We ran r2SCAN on r2SCAN+rVV10 geometries on intact adsorbed COS on clean RuAl(110) (coverage 1.00 per nm²) (remark: at best metastable, as a reacted form is lower) and found that its work function after adsorption is 5.01 eV.
We ran r2SCAN on r2SCAN+rVV10 geometries on intact adsorbed HCOOH on clean Cu(111) surface (coverage 1.14 per nm²) and found that its work function after adsorption is 4.17 eV.
When intact adsorbed AsH3 on Ir(111), with a quarter layer of O in fcc hollows (2×2) (coverage 0.98 per nm²) is calculated with r2SCAN on r2SCAN+rVV10 geometries, the work function after adsorption is 4.88 eV.
When intact adsorbed H2Se on Ru(0001), with a quarter layer of O in hcp hollows (2×2) (coverage 0.99 per nm²) is calculated with r2SCAN on r2SCAN+rVV10 geometries (remark: at best metastable, as a reacted form is lower), the work function after adsorption is 4.62 eV.
We ran r2SCAN on r2SCAN+rVV10 geometries on the adsorbed product of the step Ru(dmbd)(CO)3 → Ru(dmbd)(CO)2* + CO* (dmbd = 2,3-dimethylbutadiene) on clean Al(111) surface (coverage 0.91 per nm²) (remark: the product may have lower forms) and found that its work function after adsorption is 3.51 eV.
We ran r2SCAN on r2SCAN+rVV10 geometries on reacted HCOOH (split into CHO2 (on Ta) and H (on N)) on bare, distorted (100) surface of cubic TaN (coverage 0.65 per nm²) (remark: the thin slab distorts; the surface is metastable, as it has a lower form; other products may be lower) and found that its work function after adsorption is 3.04 eV.
When intact adsorbed CF3COOH on Si-terminated bare CoSi₂(111) surface (outermost trilayer Si-Co-Si) (coverage 0.91 per nm²) is calculated with r2SCAN on r2SCAN+rVV10 geometries (remark: at best metastable, as a reacted form is lower), the work function after adsorption is 5.04 eV.
We ran r2SCAN on r2SCAN+rVV10 geometries on reacted CF2 (split into CF (on Al and Ni) and F (on Al)) on clean NiAl(110) (coverage 1.08 per nm²) (remark: other products may be lower) and found that its work function after adsorption is 5.08 eV.
When reacted Si2Cl6 (split into Cl2Si2 (on Si and Ti), 3 × Cl (on Ti) and Cl (on Si and Ti)) on bare, unpassivated (001) surface of the C54 polymorph of TiSi₂ (coverage 0.64 per nm²) is calculated with r2SCAN on r2SCAN+rVV10 geometries (remark: the thin slab distorts; the surface is metastable, as it has a lower form; other products may be lower), the work function after adsorption is 5.04 eV.
When intact adsorbed CoCp(CO)2 on clean Mo(110) surface (coverage 0.89 per nm²) is calculated with r2SCAN on r2SCAN+rVV10 geometries, the work function after adsorption is 3.98 eV.
When reacted SiF4 (split into F3Si (on W) and F (on W)) on clean W(110) surface (coverage 0.88 per nm²) is calculated with r2SCAN on r2SCAN+rVV10 geometries (remark: other products may be lower), the work function after adsorption is 5.25 eV.
We ran r2SCAN on r2SCAN+rVV10 geometries on intact adsorbed MoF6 on clean Rh(111) surface (coverage 1.01 per nm²) and found that its work function after adsorption is 6.34 eV.